## InGaZnO4 (amorphous, low density, 4.75 g/cm³), O atom (bonded to 1 In, 1 Ga and 1 Zn; 3.27 Å from the defect) at an O vacancy (charge +2; the missing O was bonded to 1 In and 2 Ga; nearest metals In at 2.0 Å, Ga at 2.7 Å, Ga at 3.0 Å, Ga at 3.2 Å and Ga at 3.7 Å)
LAK on r2SCAN geometries results
remark: such values missed their lab check; a learned potential made the glass; includes a lasting rearrangement of the glass
C_Q (e²qQ/h) of ¹⁷O: 4.75 MHz